DFT results

According to rev-vdW-DF2, TaH3(NH3)Cp2 adsorbed on N-terminated ε-TaN(10-11) (remark: an adsorbate's ring lies on the surface, and has nearly left its metal; some starts fell apart, so it may be short-lived) has a d$_{min}$(Ta–N), adsorbate Ta to surface N of 2.15 Å, a shortest bond between an Ta atom of the adsorbate and an Ta atom of the surface of 3.00 Å, a d$_{min}$(C–Ta), adsorbate C to surface Ta of 2.30 Å, a d$_{min}$(H–Ta), adsorbate H to surface Ta of 1.91 Å, a longest intra-adsorbate Ta-C bond length of 2.49 Å and a longest C-C bond length in the adsorbate of 1.56 Å.